Computed values

HSE06 predicts that a Ti atom occupying a Zr lattice site (Ti_Zr) (site 2 of 2) in Zr₂Ta₂WC₅ (zirconium tantalum tungsten carbide) (Cm) (1 out of 6) has a substitution energy E_sub of 0.20 eV.

r²SCAN predicts that a Bi atom occupying a Ge lattice site (Bi_Ge) in Rb₂CdGe (rubidium cadmium germanide) (Cmcm) (1 out of 8) (remark: doubtful) has a substitution energy E_sub of -0.66 eV.

PBEsol gives a Co atom occupying a Fe lattice site (Co_Fe) (12-fold site) in Fe₅GaP (iron gallium phosphide) (P4/mmm) (1 out of 20) a substitution energy E_sub of 0.12 eV.

HSE06 gives an Ag atom occupying an Au lattice site (Ag_Au) in Ca₄AuGa₃ intermetallic (Pmm2) (1 out of 4) a substitution energy E_sub of 0.97 eV.

PBEsol gives Mn substituting for Ni (next to 8 Al, 5 Ni and 1 Ru) in RuCo2Ni3Al6 (Pmm2) (1 in 6) a substitution energy E_sub of 1.07 eV.

PBEsol predicts that H substituting for O (next to 2 Si) in K2NiF4-type Ca2SiO4 (I4/mmm) (1 in 20) has a substitution energy E_sub of 6.61 eV.

SevenNet-0 (machine-learned potential) gives a Fe atom occupying a Cu lattice site (Fe_Cu) (4-fold site) in La₂PdCu₃Al₄ intermetallic (C222) (1 out of 9) a substitution energy E_sub of 0.34 eV.

PBEsol gives a Ge atom occupying an Al lattice site (Ge_Al) in V₂Ir₃Al intermetallic (P4/mmm) (1 out of 4) a substitution energy E_sub of 1.42 eV.

r2SCAN+D3(BJ)+SOC predicts that a Rb atom occupying a Cs lattice site (Rb_Cs) in Cs₂PdH₂ (cesium palladium hydride) (I4/mmm) (1 out of 10) (remark: doubtful: it includes the strain energy of another functional's geometry) has a substitution energy E_sub of 0.07 eV.

OFR2 gives an Au atom occupying an Ag lattice site (Au_Ag) (site 1 of 7) in NiAg₁₁Sn₄ intermetallic (Pmm2) (1 out of 22) (remark: doubtful: it includes the strain energy of another functional's geometry) a substitution energy E_sub of -0.20 eV.

HSE06 predicts that a Li atom occupying a Mg lattice site (Li_Mg) (site 1 of 2) in Mg₃Pt₁₂Ag intermetallic (P4/mmm) (1 out of 6) has a substitution energy E_sub of 0.97 eV.

r²SCAN predicts that an Au atom occupying a Pt lattice site (Au_Pt) in Ca₂PtSi (calcium platinum silicide) (R3m) (1 out of 7) (remark: doubtful) has a substitution energy E_sub of 0.96 eV.

PBEsol predicts that a Sb atom occupying a Te lattice site (Sb_Te) (site 4 of 6) in Cd6 Hg1 Se1 Te6 (R3m) (1 out of 18) has a substitution energy E_sub of 1.05 eV.

PET-OMat-S (machine-learned potential) gives Te substituting for W in WAs2 (C2/m) (1 in 12) a substitution energy E_sub of 3.07 eV.

HSE06 predicts that a Zr atom occupying a La lattice site (Zr_La) in La₂Zn₃Al₆ intermetallic (P31m) (1 out of 6) has a substitution energy E_sub of 1.55 eV.

PET-OMat-S (machine-learned potential) gives Cr substituting for V (site 2 of 3) in V5Pd (C2/m) (1 in 20) a substitution energy E_sub of 0.29 eV.